Calculations on a Si vacancy with added H near the interface of SiO2 on Si(001) (model 2) (at a depth of 2.7 Å in the Si from interface 1) with HISS (remark: one site in one model; includes a wider rearrangement of the stack; not checked against measurements) yield a passivation energy relative to H2 molecules (negative if exothermic) with the Fermi level at Si midgap of -0.84 eV.

Calculations on an O vacancy with added H near the interface of amorphous Al2O3 on β-Ga2O3(-201) (3.1 Å into the amorphous Al2O3 from interface 1) with HSE06 (remark: one site in one model; a lower structure may be missing; the passivant doesn't stay bonded at the defect; includes a wider rearrangement of the stack; its depth differs with its charge; not checked against measurements) yield a passivation reaction energy (negative if exothermic) exchanging atoms with H2 molecules (Fermi level at mid-gap of β-Ga2O3) of -0.98 eV.